DFT results

Task: estimate the BEEF-vdW (VASP, free layers: 2, k points: 12, layers: 4) result for oxygen adsorbed on a single atomic layer of aluminum on vanadium (110) subjected to -0.5% strain.
Answer: adsorption energy ΔE_O at θ = 1/4 ML -3.95 eV, oxygen adsorption energy for the coverage step from 1/4 to 1/2 ML -3.87 eV, differential O adsorption energy from 1/2 to 1 ML -4.22 eV and ΔWF at 1/4 ML coverage 0.53 eV

Task: estimate the PET-MAD (a learned potential) result for oxygen on a monolayer of Nb on Ir on Nb(110).
Answer: adsorption energy ΔE_O at θ = 1/4 ML -6.54 eV, oxygen adsorption energy for the coverage step from 1/4 to 1/2 ML -5.92 eV, differential O adsorption energy from 1/2 to 1 ML -5.00 eV and vertical vibrational frequency of oxygen at a coverage of 1/4 monolayer 470 cm⁻¹

Q: What does r²SCAN (VASP, four layers) give for oxygen on the (0001) face of hafnium subjected to -2% strain?
A: The adsorption energy ΔE_O at θ = 1/4 ML is -6.45 eV, the ΔWF at 1/4 ML coverage is -0.32 eV and the vertical vibrational frequency of oxygen at a coverage of 1/4 monolayer is 445 cm⁻¹.

Q: What does the mean of r²SCAN and BEEF-vdW give for oxygen on Pd_ML/Rh/Ir(111)?
A: The adsorption energy ΔE_O at θ = 1/4 ML is -0.988 eV, the ΔWF at 1/4 ML coverage is 0.79 eV and the energy change on swapping the surface and subsurface layers under oxygen is -0.11 eV/atom.